Computed values

| crystal | space group | functional | remark | net magnetization [Bohr magnetons per atom] |
|---|---|---|---|---|
| triclinic Ca4Ni4CrO3(PO4)(P2O7)3 | P1 | r²SCAN+U | - | 0.0 |
| tetragonal Ni5Au4Ga6 | I4/mmm | r2SCAN | - | 0.0 |
| CsBiO3 | Fd-3m | r²SCAN+rVV10 | - | 0.0 |
| Ni4Al3Ge | Im-3m | LDA | - | 0.0 |
| orthorhombic ZnAl2SeS3 | Pnma | r²SCAN+rVV10 | - | 0.0 |
| rhombohedral SrSnTe2 | R-3m | r²SCAN+rVV10 | - | 0.0 |
| triclinic Ag3(SO4)4 | P-1 | r2SCAN | - | 0.0 |
| scheelite-type LuVO4 | I41/a | PBEsol | - | 0.0 |
| orthorhombic Na4AgAsSe | Imma | r2SCAN | - | 0.0 |
| NaBeB3O6 | C2221 | r2SCAN | - | 0.0 |
| tetragonal GdLu2Al5O12 | I41/acd | r²SCAN+rVV10 | the magnetic order is undecided | 0.3 |
| rhombohedral MgWN2 | R3m | HSE06 | - | 0.0 |
| hexagonal CaMnFeO4 | P-6 | r²SCAN+U | - | 0.1 |
| SrMgSbCl | P4/nmm | r²SCAN+rVV10 | - | 0.0 |
| rhombohedral BN (boron nitride) | R3m | HSE06 | - | 0.0 |
| tetragonal K2Zn13Se14 | P-4m2 | r²SCAN+rVV10 | - | 0.0 |
| tetragonal KIr4Al3Sn | P4/nmm | r²SCAN+rVV10 | - | 0.0 |
| Bi5Sc3O12 | I-43m | r2SCAN | - | 0.0 |
| tetragonal In2Se3 (diindium triselenide) | I41/amd | r²SCAN+rVV10 | - | 0.0 |
| rhombohedral Mg13Al2O16 | R-3m | r2SCAN | - | 0.0 |
| orthorhombic HfTi2CN2 | Immm | r2SCAN | - | 0.0 |
| monoclinic Ag2VO2(PO4) (silver vanadium phosphorus oxide) | C2/m | HSE06 | - | 0.0 |
| orthorhombic FeCo2Si3 | P212121 | r2SCAN | - | 0.0 |
| rhombohedral TiSi3C4 | R3m | r2SCAN | - | 0.0 |
| monoclinic RhPdAuIn2 | P2/m | r²SCAN+rVV10 | - | 0.0 |
| Tl2MgRh3O8 | P63/mmc | r2SCAN | the magnetic order is undecided | 0.0 |
| tetragonal CeB4 (cerium tetraboride) | P4/mbm | PBEsol | - | 0.0 |
| rhombohedral ZnAlSbSe | R3m | HSE06+D3 | - | 0.0 |
| rhombohedral Pt7IrO15F | R3 | B3LYP | - | 0.0 |
| Ta4Nb3C6 | R3 | r2SCAN | - | 0.0 |
| trigonal Hf5CO8 | P-3m1 | r2SCAN | - | 0.0 |
| orthorhombic HfTe5 (hafnium pentatelluride) | Cmcm | r²SCAN+D4 | - | 0.0 |